Calculated properties

compound & space group & theory & average Bader volume of La [Å^3] & average Bader volume of Zr [Å^3] & average Bader volume of Te [Å^3] \\
\hline
LaZrTe$_3$ & C2/m, #12 & r2SCAN+rVV10 & 23.1 & 16.2 & 38.8 \\